Computed values

| Crystal | Symmetry | Case | Method | Calculated bandgap [eV] |
|---|---|---|---|---|
| ordered Cd<sub>0.25</sub>Zn<sub>0.75</sub>S<sub>0.75</sub>Se<sub>0.25</sub> | Cm | - | BLYP+D3 | 1.45 |
| GaGeTe | R-3m | nanosheet, 2 layers | hybrid DFT (HSE06) | 1.15 |